| Formula | Symmetry | System | Method | Remark | Energy of substitution [eV] |
|---|---|---|---|---|---|
| ThWB₄ | Cmmm | lanthanum replacing thorium, 1 in every 4 substituted | PBEsol | - | 0.51 |
| WMoS₃Se | P3m1 | niobium replacing molybdenum, 1 in every 4 substituted | r²SCAN | doubtful: it includes the strain energy of another functional's geometry | -0.49 |
| Cu₂ZnHfS₄ | I4̄ | silver replacing copper (site 1 of 2), 1 in every 8 substituted | PBEsol | - | 0.36 |
| Sc₂InAlO₆ | R3 | tin replacing indium, 1 in every 4 substituted | PBE | - | 1.49 |
| rock salt PbTe | Fm3̄m | bismuth replacing lead, 1 in every 16 substituted | LDA | doubtful | 0.71 |
| InAl3P2As2 | Pm | Si substituting for P (next to 3 Al and 1 In), under +2.4% of biaxial strain in the (001) plane ({0001} on the underlying hexagonal axes), 1 in 8 | PET-OMat-S (machine-learned potential) | - | 1.67 |
| Cd₃Hg₃SSe₅ | P3m1 | tellurium replacing selenium (site 3 of 5), 1 in every 15 substituted | r²SCAN | - | 0.49 |
| CdZn₃S₃Te | P3m1 | arsenic replacing tellurium, 1 in every 4 substituted | r²SCAN | - | 0.75 |